At the r²SCAN level, ErNiGa₂ (Cmcm) shows an Er 5d partial density of states at the Fermi level per eV per Er atom of 0.54, a Ni 3d partial density of states at the Fermi level per eV per Ni atom of 0.30, a Ga 4s partial density of states at the Fermi level per eV per Ga atom of 0.021 and a Ga 4p partial density of states at the Fermi level per eV per Ga atom of 0.23.

At the r²SCAN+U level, Na2MnCrF7 (P3121) shows an average electron effective mass of 20.00 mₑ.

At the r²SCAN level, Ca5Cu2Ag (I4/mcm) shows an unscreened Drude plasma frequency ħω_p of 3.29 eV, a minimum Drude plasma frequency over polarization directions of 3.07 eV, a lowest plasmon energy ħω_pl of 10.10 eV, a localized surface plasmon resonance quality factor −ε_1/ε_2 at 633 nm of 1.5, an opaque-surface solar absorptance α_sol of 28 % and a visible light transmission (VLT) through a 10 nm film of 50 %.

At the r²SCAN level, V₃Rh₂Ir (Ima2) shows a total spin moment (SOC included) of 0.82 μB per formula unit.

At the r²SCAN+rVV10 level, C₁₁H₉ClN₄OS₂ (P-1) shows an average electron effective mass of 11.00 mₑ.

At the r²SCAN level, Y3FeAl3Sn2 (P-62m) shows a plasma frequency ω_p of 0.49 eV, an rms Fermi velocity ⟨v_F²⟩^(1/2) of 1.41 ×10⁵ m/s, a bulk resistivity × electron mean free path of 349 ×10⁻¹⁶ Ω m², a smallest intraband plasma frequency of 0.37 eV, a largest principal value of ω_p of 0.66 eV and a ρλ along the most favorable axis of 215 ×10⁻¹⁶ Ω m².

According to r²SCAN, Hf₂Ni₁₂P₇ (P-6) has an incompressibility of 210 GPa.

At the r²SCAN+U level, NaNiF₄ (P2₁/c) shows a magnetisation μ_0M of 0.16 T.